Simulation summary

- HfTi2NbO8 (hafnium titanium niobium oxide) [#44]: DFT-PBEsol net magnetic moment μ 0.0 Bohr magnetons per atom
- CaFeCoP2 (calcium iron cobalt phosphide) [#119]: DFT-PBE mean atomic volume 14 Å^3/atom